DFT results

r2SCAN+rVV10 with HSE06 band edges run on trigonal ordered CdSe₀.₅S₀.₅ (P3m1), S_{Cd} center, 1b site (1/3, 2/3, 0.48) finished: no. of unpaired e⁻ (charge +2) = 0.00, no. of unpaired e⁻ (charge +1) = 1, no. of unpaired e⁻ (charge 0) = 0.00, no. of unpaired e⁻ (charge -1) = 1, no. of unpaired e⁻ (charge -2) = 0.00
r2SCAN+rVV10 run on C3H2AgN3O2 (P21/c) finished: monolayer thickness t (top to bottom atomic plane) = 10.28 Å, bulk interlayer spacing = 11.66 Å, distance of closest approach between atoms of different layers = 2.00 Å
r2SCAN+rVV10 run on monoclinic HgGeSe(201) slab (C2/m), terminated by Hg over Ge finished: azimuthally averaged tensile surface stress = 0.2 N/m
r2SCAN+rVV10 run on Bi0.5Sb1.5S3 (Pnma), random alloy finished: formation energy per atom = -0.35 eV per atom
r²SCAN run on orthorhombic La₃SiN₄F(100) slab (Pnma), terminated by NF over 2 La finished: empty surface state depth below EC = 0.17 eV, azimuthally averaged tensile surface stress = -0.5 N/m
HSE06 run on C4H2CuN2O2 (C2/c) finished: computed single-layer band gap = 3.91 eV
r²SCAN run on orthorhombic Sr₄RhTaO₈(110) slab (Cmmm), terminated by half a layer of Rh over Sr finished: empty surface state depth below EC = 1.86 eV, azimuthally averaged tensile surface stress = 0.1 N/m
r²SCAN run on Cr3Rh (Pm-3n), (100) surface, ending in Cr over Cr2Rh finished: E_vac − EF = 3.93 eV